First-principles data

Compound & Space group & System & Method & Result \\
\hline
lanthanum aluminum oxide La3AlO & Cmcm & - & GGA-PBEsol & lowest q = 0 optical phonon frequency ν_opt (minus sign if imaginary) 62.32 cm^-1 \\
Hg5MgSeTe5 & Cm & Tl_{Hg} (site 4 of 5), 10% Tl & HSE & calculated highest occupied to lowest unoccupied eigenvalue gap 0.000 eV \\
EuIn2O4 & C2/m & - & GGA-PBEsol & mean atomic volume 15.3 A^3/atom \\
Zr2O & P-3m1 & (11-20) surface, 8.2 Å film & LDA & work function 3.24 eV \\
Co-Cu-Al compound Co2Cu5Al & Pmm2 & - & BEEF-vdW & average DOS within approximately ±0.4 eV of the Fermi level 0.765 states/eV per atom; near-E_F spin polarization -53.23 %; largest local spin magnetic moment μ_spin 1.412 Bohr magnetons \\
molybdenum selenide Mo3Se4 & R-3 & C_{Se} (3-fold site), 1 in 16 & GGA-PBEsol & energy of substitution 3.25 eV \\
Ca5As4P4 & C2/m & (010) surface, 12.1 Å film & r²SCAN & E_surf 0.64 J m-2 \\
V3PdCu & I4mm & (110) surface, 8.5 Å film & GGA-PBEsol & average DOS within approximately ±0.2 eV of the Fermi level 1.033 states/eV per atom \\